{"formula": "polar orthorhombic HfO₂", "sg": "Pca2₁", "case": "defect pair of a C-on-O substitution and a Si-on-Hf substitution, lowest-energy structure taken separately for each charge", "xc": "r²SCAN", "remark": "not checked against measurements", "V_rel (q = -2, E_F = VBM) [Å³]": 4.6, "relaxation volume in charge state -2 with the Fermi level at the conduction band minimum [Å³]": 1.1, "formation energy shift per percent of tensile biaxial (001) strain, q = -2, at E_F = E_V [meV/%]": -34, "strain derivative of the defect formation energy under uniaxial tension along [100], charge state -2, Fermi level at the VBM [meV/%]": 55}
{"formula": "cubic BAs", "sg": "F4̄3m", "case": "defect pair of a B monovacancy and a H interstitial defect, lowest-energy structure taken separately for each charge", "xc": "DD-r²SCAN", "remark": "not checked against measurements", "V_rel (q = -2, E_F = VBM) [Å³]": 2.6, "relaxation volume in charge state -2 with the Fermi level at the conduction band minimum [Å³]": 4.7, "formation energy shift per percent of tensile biaxial (001) strain, q = -2, at E_F = E_V [meV/%]": -37, "lowest slope of formation energy vs. tensile strain among defect orientations, uniaxial stress along [110], charge -2, Fermi level at the valence band maximum [meV/%]": -26, "upper limit over orientations of the formation energy vs. tensile strain slope, uniaxial stress along [110], charge -2, Fermi energy at the valence band edge [meV/%]": -10}